formula, symmetry, method, thermal expansion at 300 K (a) [ppm/K], thermal expansion at 300 K (b) [ppm/K], thermal expansion at 300 K (c) [ppm/K]
CuMgO₄V, Cmcm, r2SCAN, 8.6, 15.0, 15.2